DFT-r2SCAN gives CoErSi2 (space group Cmcm) a ΔEf of -0.8 eV/atom.